First-principles data

| crystal | system | theory | remark | result |
|---|---|---|---|---|
| vacuum-separated ZrO<sub>2</sub> (001) slab containing 6 cation planes and constructed from the non-centrosymmetric orthorhombic structure (space group Pca2_1) | polar along c, 1×2 in-plane supercell, 2 ion pairs adsorbed (OH⁻ on the positive side, H⁺ on the negative side), 2 substitutional indium on zirconium sites and 1 oxygen vacancy per 53 Å² supercell, dopants in the cation plane nearest the negative polar surface | PBEsol on r2SCAN+rVV10 geometries | not checked against measurements | incorporation energy per In dopant from C-type In<sub>2</sub>O<sub>3</sub>, with monoclinic ZrO<sub>2</sub> as by-product -0.152 eV per In |
| vacuum-separated Hf<sub>0.5</sub>Zr<sub>0.5</sub>O<sub>2</sub> (100) slab containing 6 cation planes and constructed from the non-centrosymmetric orthorhombic structure (space group Pca2_1) | polar along c, Hf and Zr alternating plane by plane, 1×2 supercell, clean, 2 In replacing Hf and 1 missing O per 51 Å² cell, dopants placed in the surface cation layer of the face that had the lower vacuum level prior to doping | one-shot HSE06 on r2SCAN+rVV10 orbitals and geometries | not checked against measurements; the doped film is only metastable | incorporation energy per In dopant from C-type In<sub>2</sub>O<sub>3</sub>, with monoclinic HfO<sub>2</sub> as by-product 0.145 eV per In |